According to EAM (force field), orthorhombic intermetallic FePtPdNi (Pmmm) (+1.5% biaxial strain in the (010) plane, other dimensions held) has an energy relative to the unstrained structure of 7.143 meV per atom and an average in-plane stress (σxx + σyy)/2 (tensile > 0) of 5.733 GPa. At the GGA-PBEsol level, rhombohedral ordered Sn0.125Si0.875C (R3m) (+6.75% shear strain between [11-20] and [1-100]) shows an energy relative to the unstrained structure of 27.41 meV per atom and a shear stress component of 11.83 GPa. According to GGA-PBEsol, trigonal intermetallic AuCuSn2 (P3m1) (+2% uniaxial strain along [0001]) (remark: doubtful) has an energy relative to the unstrained structure of 3.583 meV per atom and a stress along the uniaxial loading direction (positive for tension) of 2.740 GPa. At the MACE-MPA-0 (machine-learned potential) level, tetragonal CsRbOs4O12 (cesium rubidium osmium oxide) (I-4m2) (-1% biaxial strain in the (001) plane) (remark: doubtful) shows an energy relative to the unstrained structure of 1.716 meV per atom and an average in-plane stress (σxx + σyy)/2 (tensile > 0) of -1.851 GPa.